Crystal & Symmetry & Case & Method & Result \\
\hline
Ge$_2$TaZr & Pmm2 & - & PBEsol & lattice constant a 3.056 Å; lattice constant b 4.318 Å; lattice constant c 5.356 Å; density 9.807 g/cm³; mean distance to the nearest neighbour 2.775 Å; shortest distance from Ta to its first shell of neighbours 2.751 Å \\
SnSi$_{3}$C$_{2}$Ge$_{2}$ & Pm & at 20 GPa & PET-OMAD-S (machine-learned potential) & volume 13.5 Å³ per atom \\